First-principles data

Q: What does GGA-PBEsol give for AlZnTa2 in Amm2, orthorhombic (+3% biaxial strain in the (001) plane)?
A: The electronic density of states near the Fermi level (within about 0.2 eV) is 0.488 states/eV per atom, the ⟨vF⟩ is 3.780 10⁵ m/s, the strain energy is 29.01 meV per atom and the ⟨σ∥⟩ (tension positive) is 9.339 GPa.

Task: estimate the HSE result for cinnabar mercury telluride (+2% biaxial strain in the (11-20) plane).
Answer: lowest zone-center optical phonon frequency (negative if imaginary) 16.65 cm^-1

Q: What does MACE-MPA-0 (machine-learned potential) give for MgGa2Ge2 in I4/mmm (remark: without LO-TO splitting)?
A: The ω_max(Γ) is 210 cm^-1.

Q: What does HSE06+D3(BJ) give for ordered GaSe0.25S0.75 in Cm, monoclinic?
A: The calculated smallest valence-to-conduction band gap at the same k-point is 2.148 eV, the harmonic mean of the directional hole effective masses is 0.384 m₀, the Hill-averaged shear modulus GH is 24.65 GPa, the isotropic Young's modulus in the Voigt–Reuss–Hill (VRH) scheme is 61.31 GPa and the Poisson's ratio (Voigt–Reuss–Hill average) is 0.243.